compound; symmetry; case; method; E − E(P3m1 order, 0% unlike pairs) [meV atom⁻¹]
Ta3NbW2C3; P3m1; P3m1 ordered phase, 25% dissimilar pairs; PET-OMAD-S (machine-learned potential); -18.25